Simulation summary

SevenNet-0 (machine-learned potential) gives Mn$_2$InN (P6$_3$/mmc) (remark: not the ground state; without LO-TO splitting) a highest Γ-point phonon frequency of 232 cm^-1.

DFT-PBEsol gives Ga$_2$AlNAs$_2$ (P$\bar{3}$m1) a DOS near E$_F$ (about ±0.2 eV) of 0.349 states/eV per atom.

hybrid DFT (HSE06) gives RbLiSiF$_6$ (P312) an atomic volume of 15 Å^3/atom.

r2SCAN+rVV10 gives Ag$_4$In$_3$ (I4/mmm) (remark: doubtful) a DOS near E$_F$ (about ±0.2 eV) of 0.262 states/eV per atom.